Calculated properties

crystal; symmetry; theory; lowest optical phonon at the zone centre (negative if imaginary) [cm⁻¹]
Mg3Zn3Se5Te; P3m1; SevenNet-l3i5 (machine-learned potential); 25.54